Computed values

We ran DFT (r2SCAN) on Zr$_2$TaFe$_8$Al [R3m] and found that its density is 8.32 g/cm³, its energy above competing phases is 32 meV/atom, its cohesive energy is 5.19 eV/atom and its states at Fermi level is 0.54 per eV per atom. When Ta$_3$NbCo$_2$ [Imma] is calculated with DFT (r2SCAN), the density is 13.29 g/cm³, the energy above competing phases is 204 meV/atom, the cohesive energy is 6.58 eV/atom and the states at Fermi level is 0.96 per eV per atom. When Li$_3$PdAu$_4$ [P4/mmm] is calculated with DFT (r2SCAN), the density is 12.49 g/cm³, the energy above competing phases is 39 meV/atom, the cohesive energy is 3.25 eV/atom and the states at Fermi level is 0.32 per eV per atom. When In$_2$Se$_5$ [Cc] is calculated with r²SCAN+rVV10, the density is 5.35 g/cm³, the energy above competing phases is 19 meV/atom and the cohesive energy is 3.15 eV/atom.